DFT results

formula, space group, method, result
Cl₆LiNiRb₂, P3̄m1, r2SCAN+U+rVV10, saturation magnetisation μ_0M_s 0.049 T; spin polarization P at the Fermi energy 100 %
tetragonal BiIO, P4/nmm, r2SCAN+rVV10, average net Bader charge per Bi atom 1.78 e; average net Bader charge per O atom -1.24 e; average net Bader charge per I atom -0.53 e
C₈H₁₄N₄O, P1̄, r2SCAN+rVV10, n(N 2p) per atom summed over filled states 3.4; occupied N 2p band centre relative to the VBM -5.46 eV
Al₃Fe₆Mn, P2₁/m, DFT (r2SCAN), ΔEf -0.1 eV atom⁻¹
C18H24CdN10O6, P-1, r2SCAN+rVV10, electron effective mass 48.00 m₀
CsO₆Se₂Sm, C2/c, DFT (r2SCAN), electron effective mass 2.00 m₀
AgIn₆Sr₂, P3̄m1, DFT (r2SCAN), "CIELAB lightness L* 84; CIELAB a* 0.00; CIELAB b* (+ yellow, − blue) 3; metric chroma C*ab 3"
TlCu6O8I, Fm-3m, hybrid DFT (HSE06), calculated E_gap 0.0 eV